Computed values

Reacted SiH3 (split into SiH2 (on Ni and Si) and H (on Si)) on clean NiSi(010) slab (Miller indices referred to the Pnma cell with b shortest) (surface coverage 0.89 nm⁻²) was studied in r²SCAN on r²SCAN+rVV10 geometries (remark: the thin slab distorts; the surface is metastable, as it has a lower form; other products may be lower), where its electron work function (EWF) with adsorbate equals 4.76 eV. Within optB88-vdW//r²SCAN+rVV10, the reaction [C6H6N]* + Ru(tmm)(CO)3 → [C6H6N]Ru(tmm)(CO)2* + CO (Ru(tmm)(CO)3 = tricarbonyl(trimethylenemethane)ruthenium) at a full inhibitor layer of aniline (bound by aniline + OH* → C6H6N* + H2O; 2.7 per nm²) on amorphous TiO2 with 4.1 OH per nm² (1.46 nm² cell) (remark: not checked against measurements; one patch of a glass that a learned potential made; the separated products may be too high) is found to have a reaction energy between isolated reactants and isolated products of 0.07 eV. Within ωB97M-V/SMD//B3LYP-D4, F⁻-induced Si–C bond scission in SiF₃–CH₃ (low-k SiCOH cluster model) in aqueous solution (4 additional explicit water molecules, 1 M etchant, associative mechanism) (remark: this method missed its lab check) is found to have an electronic energy ΔE of the prereaction complex referenced to the free reactants of -17.2 kJ/mol, an electronic energy of the first intermediate (adduct) relative to the separated reactants of -69.1 kJ/mol, a second-transition-state electronic energy ΔE measured from the isolated reactants (Si–O bond making) of -47.9 kJ/mol, a relative electronic energy of the second intermediate (adduct, separated reactants set to zero) of -57.1 kJ/mol, an electronic energy at the third saddle point (breaking Si···C bond, transfer of H) with the separated reactants taken as zero of 57.8 kJ/mol and a ΔEel(separated reactants → product complex) of -164.3 kJ/mol. the gas-phase reaction Ta(NtBu)(NMe2)3 + HF → Ta(NtBu)F(NMe2)2 + HNMe2 was studied in transition-state theory on r²SCAN-D4//PBE0-D3(BJ) (remark: not checked against measurements; the reactants first form a complex; the barrier from the reactants' complex may be much higher; at the collision or kT/h limit), where its base-10 logarithm of the per-molecule reaction rate in s⁻¹ at 200 °C and p(co-reactant) = 100 Pa equals 6.9. A free-standing (100) slab, 0.69 nm thick, of cubic ZrN (Fm-3m, #225) (number of atomic layers N = 3) was studied in RPBE on rescaled r²SCAN geometries, where its electronic density of states at the Fermi energy, N(EF) equals 0.361 states/(eV atom). Au on Si's site in beta-Si3N4 (P63/m) (in its lowest form at each charge) was studied in DD-r²SCAN (remark: not checked against measurements), where its trace of the relaxation volume tensor for q = -3, EF at the VBM equals 14.5 Å^3, its Ω_rel for q = -3 with EF at the conduction-band minimum equals 7.7 Å^3, its strain derivative of the defect formation energy, dE_f/dε, for biaxial tension in the (001) plane, q = -3, EF at the VBM equals -346 meV/%, its dE_f/dε for uniaxial stress ∥ [100] (ε > 0 in tension, q = -3, EF = E_VBM, min. over orientations) equals -195 meV/% and its maximum strain derivative of the defect formation energy over orientations, uniaxial tension along [100], charge state -3, Fermi level at the VBM equals 22 meV/%. Within optB88-vdW//rev-vdW-DF2, [Ru(cyclo-CCHCHCHCH)(C₂H₅)(CO)₂] adsorbed on the (10-15) surface of ruthenium (remark: the same calculation in rev-vdW-DF2 missed its lab check) is found to have a formation energy ΔEf with respect to solid ruthenium and gaseous CH₄, H₂O and H₂ of 6.90 eV. A Mo interstitial in monoclinic HfO₂ (total spin moment of 1 μB in the +3 charge state and 2 μB in the +2 charge state, with a metastable structure in the +3 charge state) was studied in DFT-r2SCAN (remark: such values missed their lab check), where its emission bandwidth at 0 K for electron capture by a center of charge +3 equals 0.51 eV. Within r²SCAN+rVV10//rev-vdW-DF2, Mo–I bond scission in MoI* to give Mo* and I* on Si-terminated hexagonal MoSi₂(10-11) (remark: the same calculation in rev-vdW-DF2 missed its lab check; the surface itself rearranges; the saddle is mainly another motion than the bond's breaking) is found to have a transition-state energy relative to the adsorbed reactant of 1.10 eV. polar orthorhombic HfO₂ (space group Pca2_1) with 3.12% of the cations replaced by La and 1.56% of the anions replaced by F (all stresses relaxed to zero, one SQS model Hf₃₁LaO₆₃F, homogeneous (not domain-wall) switching with polar and spacer layers swapped) was studied in DFT-PBEsol (remark: the same calculation in r2SCAN+rVV10 missed its lab check; real films switch at far lower fields), where its intrinsic coercive field from the maximum slope of the switching path, forward equals 15.5 MV/cm and its ideal coercive field from the steepest point of the switching energy profile, backward equals 14.1 MV/cm. Within DFT-HSE06, wurtzite Al0.75Sc0.25N with La on 8.33% of the cation sites (stress-free, one quasi-random Al32Sc12La4N48 cell) (remark: not checked against measurements) is found to have a lattice parameter a of 3.295 Å and a cell length c of 5.089 Å. Within HSE06 ΔSCF on r²SCAN+rVV10 geometries, a C atom (bonded to H, C and N; the lower in binding energy of 2 such) of gaseous imidazole (gas phase, single molecule) is found to have a C 1s core ionization energy (vacuum-level reference, calibrated using one measured peak) of 290.89 eV and an EB(C 1s) − EB(C 1s of C bonded to 4 H in gas-phase CH₄) of 0.05 eV. the reaction Ir(CH2CHCH2)(CO)3* → Ir(CH2CHCH2)(CO)2* + CO* on Ir(111) was studied in optB88-vdW//rev-vdW-DF2 (remark: this method puts whole depositions too far uphill; a bond is so stretched that an adsorbate may be little more than its pieces; a ligand is bound by another atom than usual), where its reaction energy with each species adsorbed separately equals -0.81 eV. Within HSE06 on r²SCAN geometries, β-Ga₂O₃ (space group C2/m) doped with 1.6×10²¹ cm⁻³ Br (2.78% substitution on the O sublattice) (periodic array of neutral dopants, site beside 3 Ga (1 of them tetrahedral), at the undoped r2SCAN lattice, no spin-orbit coupling) (remark: this method missed its lab check; forms that distort the whole host were lower) is found to have a calculated energy gap change due to doping, between the band edges of host character of -0.326 eV. a free pair of neutral carbon and nickel atoms (sign convention: + for a positive Ni end, state: lowest found) was studied in scalar-relativistic r²SCAN, where its dipole at 1.4 Å internuclear separation equals 1.14 D. the reaction Mo(CH2CHCH2)Cp(CO)2* → Mo(cyclo[CCHCHCHCH])(CH2CHCH2)(CO)2* + H* on Mo(110) precovered with 1.7 CH2CHCH2 per nm² (cell cross-section 1.75 nm^2) was studied in RPBE//rev-vdW-DF2 (remark: an adsorbed state may be short-lived), where its transition-state energy relative to the adsorbed reactant equals 1.44 eV. Within LAK ΔSCF on r²SCAN geometries, a Zn atom (neighbours O at 1.88, 1.89, 1.96 and 2.26 Å; nearest metal Ga at 2.83 Å; 3.77 Å from the defect) at interstitial H (charge +1; as a hydroxyl; nearest metals Ga at 2.2 Å, Zn at 2.3 Å, Zn at 2.4 Å, In at 3.1 Å and Ga at 3.1 Å) in amorphous InGaZnO4 of low density (4.75 g/cm³) (remark: not checked against measurements; a learned potential made the glass; includes a lasting rearrangement of the glass; without the cell's charged background, about 0.2 eV higher per unit of positive charge) is found to have a ΔEB(Zn 2p) with respect to the pristine-film Zn average of 0.40 eV. Within DFT-PBEsol, a periodic (001) heterostructure of alternating B1-phase MgO and BeO layers (bilayer period of 3 + 1 cation planes, mechanically free, symmetry P21) (remark: not checked against measurements; functionals give different space groups) is found to have a calculated bandgap of 4.47 eV. Within ωB97M-V//PBE0-D3(BJ), the gas-phase reaction AlMe2Cl(OH2) → AlMe2Cl + H2O (remark: this method missed its lab check) is found to have a BDE at 298 K of 81.1 kJ/mol, a free energy change ΔG for the reaction at 298 K, 1 bar of 40 kJ/mol, a free energy change ΔG for the reaction at 500 K, 1 bar of 14 kJ/mol and a free energy change ΔG for the reaction at 700 K, 1 bar of -12 kJ/mol. gaseous GeBr4 (from the crystal with space group P21/c, 4 formula units per primitive cell) was studied in rev-vdW-DF2, where its dipole moment equals 0.00 D, its lowest normal-mode frequency (harmonic) equals 70 1/cm and its average germanium–bromine bond length equals 2.302 Å. HF adsorbed on α-quartz SiO2(0001) with 9.7 geminal silanols per nm² (coverage 0.70 per nm², intact) was studied in HSE06-D3//r²SCAN+rVV10 (remark: the same calculation in r2SCAN+rVV10 missed its lab check), where its adsorption energy E_ads (negative = exothermic) equals -0.55 eV. Within RPBE//rev-vdW-DF2, the dissociation of adsorbed CH₂C(C)O into adsorbed CHC(C)O and H on Rh(211) (remark: not checked against measurements) is found to have a reaction energy with each species adsorbed separately of -0.02 eV. Within DFT-r2SCAN, an added fluorine atom in amorphous Mo₂C (in one cell, at the highest saddle of the easiest endless path, with nearby atoms Mo 2.04, Mo 2.12, Mo 2.28, C 2.30, Mo 2.50, Mo 2.58 Å away, without zero-point energy) (remark: not checked against measurements; for H in metallic glasses such barriers are mostly above the measured ones; a learned potential made the glass) is found to have an activation energy Qp for permeation from gaseous F₂ on a per-atom basis of 0.01 eV. Within ωB97M-V//ωB97X-D3(BJ), AlH⁻ formation from gaseous AlH(PH₃) by electron-induced dipolar dissociation with loss of PH₃⁺ (remark: not checked against measurements) is found to have a thermochemical reaction threshold ΔE(0 K) of 9.99 eV. An Ar interstitial in GaN was studied in DFT-HSE06 (remark: the carriers may be the host's own; a lower state may be missing; this method missed its lab check on levels), where its ZPL energy for electron capture by the +1 charge state equals 1.84 eV, its reorganisation energy λ for electron capture by a centre of charge +1 equals 1.05 eV, its average vibrational quantum for electron capture by a centre of charge +1 equals 65 meV, its Huang–Rhys factor (lower bound) for electron capture in the +1 charge state equals 16.2, its classical CC-diagram barrier to nonradiative electron trapping by a defect of charge +1 equals 0.15 eV and its vertical emission energy for radiative electron capture by the +1 state equals 0.79 eV. Within HSE06 (relaxed in HSE06), interstitial F in amorphous In-Zn oxide (In:Zn = 1:2) (at a site where it rests at charge -1 as a fluoride ion, with F bonded to In at 2.16 Å, In at 2.23 Å, Fermi level at the conduction band minimum, against ½F2) (remark: a learned potential made the glass; not checked against measurements; one site in one model) is found to have a ΔEf (charge -1) of -3.07 eV. Co on the Si site in 4H-SiC (4H polytype, charge -1, spin 2, on the hexagonal site of Si, about Cs symmetry, nucleus: C with 4 Si at 1.87 to 1.89 Å, 4.75 Å from the atom with the most spin, mean of 4 alike) was studied in DFT-HSE06 (remark: the ground state is unsure), where its isotropic ¹³C hyperfine coupling constant equals 1.80 MHz, its ¹³C anisotropic hyperfine parameter b (A∥ = a + 2b) equals 0.63 MHz, its Voronoi spin population of the atom equals 0.017 electrons, its PAW-sphere s spin population of the atom equals 0.001 electrons and its Np↑ − Np↓ in the atom's PAW sphere equals 0.010 electrons. Experiment gives Cu (Fm-3m) a mean surface energy of 1.72 J/m² (solid at melting point). Within r²SCAN+rVV10 on rescaled PBEsol geometries, the cubic Cu(335) surface (Fm-3m, #225) (vicinal to (111), no surface reconstruction) (remark: not checked against measurements) is found to have a surface formation energy of 2.02 J/m^2. a free-standing (001) slab of monoclinic (P21/c) HfO₂ with 6 cation layers (2×1 cell, bare, doped with 1 La for Hf and 1 interstitial H per 53 Å² cell, dopants in the outermost cation layer) was studied in LDA on r²SCAN+rVV10 geometries (remark: the same calculation in r2SCAN+rVV10 missed its lab check), where its ΔE_seg referenced to the film's central layers (negative if exothermic) equals -3.477 eV per La. tetragonal Pd₅CdP (P4/mmm, #123) (r2SCAN lattice parameters and atomic positions) was studied in r²SCAN + spin-orbit coupling, where its G/A (ballistic) across (001) equals 0.513 ×10¹⁵ S/m², its G/A (ballistic) across (100) equals 0.409 ×10¹⁵ S/m², its G/A (ballistic) across (110) equals 0.445 ×10¹⁵ S/m², its G/A (ballistic) across (101) equals 0.465 ×10¹⁵ S/m² and its G/A (ballistic) across (111) equals 0.465 ×10¹⁵ S/m². electron-impact polar dissociation of Re(NH₂) gas to NH₂⁻ + Re⁺ was studied in PBE0-D3(BJ)//ωB97X-D3(BJ) (remark: not checked against measurements), where its thermochemical reaction threshold ΔE(0 K) equals 9.71 eV. The etch step HF(g) → F (on 1 W) + H (on 1 O) (HF splitting its H-F bond, starting over W and O) on clean m-WO₃(001) (1.08 nm^2 surface supercell) was studied in transition-state theory on HSE06-D3(BJ)//r²SCAN+rVV10 (remark: not checked against measurements), where its log10 of the reaction rate per free site (s⁻¹) from the gas at 1 Torr and 25 °C equals 1.6, its log10 of the reaction rate per free site (s⁻¹) from the gas at 1 Torr and 250 °C equals 1.8, its log10 of the reaction rate per free site (s⁻¹) from the gas at 1 Torr and 600 °C equals 2.0, its log10 of the kinetic constant in s⁻¹ for the adsorbed molecule passing over the barrier at 25 °C equals 3.8, its log10 of the kinetic constant in s⁻¹ for the adsorbed molecule passing over the barrier at 250 °C equals 7.7 and its log10 of the kinetic constant in s⁻¹ for the adsorbed molecule passing over the barrier at 600 °C equals 9.8.